DFT results

Calculations on the Zn$_\text{Ga}$-Cd$_\text{Ga}$ complex in hexagonal gallium nitride (charge 0, spin 1, about C1 symmetry, nucleus: Ga with 4 N at 1.93 to 1.95 Å, 1.93 Å from the atom with the most spin, mean of 2 alike) with DD-PBE0 on HSE06 geometries (remark: the isotropic part lacks core polarization) yield an isotropic ⁶⁹Ga hyperfine coupling a of -42.4 MHz and an axial ⁶⁹Ga hyperfine coupling b (A∥ = a + 2b) of -0.82 MHz.